Calculated properties

osmium (No. 194), suspended (0001)-oriented film, 1.08 nm in thickness,, thickness: 5 atomic layers, adsorbate: H (ordered, top side only), coverage: 7.7 atoms/nm² by r2SCAN (remark: not checked against measurements) => adsorption energy per H atom (against ½ H2, negative if bound, without zero-point energy) -0.53 eV